Computed values

orthorhombic Ge2ON2 (Cmc2_1, #36), n-type carriers / r²SCAN with spin–orbit coupling / Seebeck coefficient at 600 K (doping 1e+18 per cm³): -439 μV/K / Seebeck coefficient at 600 K (doping 1e+19 per cm³): -246 μV/K / Seebeck coefficient at 600 K (doping 1e+20 per cm³): -89 μV/K